Sb<sub>2</sub>Ge<sub>3</sub>O<sub>9</sub>, Ge-site Si (Si<sub>Ge</sub>) in a sheet, substitution level 1/6 | HSE06@PBE | electron affinity (EA): 1.8 eV
(010) PtPdGe<sub>2</sub> surface in P2<sub>1</sub>/m, t<sub>film</sub> = 3.6 Å | DFT (PBE) (remark: doubtful: it includes the strain energy of another functional's geometry) | surface energy σ: 0.7 J m⁻²
(010) Ga<sub>2</sub>AlN<sub>3</sub> surface in Immm, t<sub>film</sub> = 8.3 Å | PET-OMat-S (machine-learned potential) | surface energy σ: 0.9 J m⁻²
(010) InGa<sub>2</sub>PSb<sub>2</sub> surface in Imm2, t<sub>film</sub> = 8.6 Å | DFT (PBEsol) | surface energy σ: 0.6 J m⁻²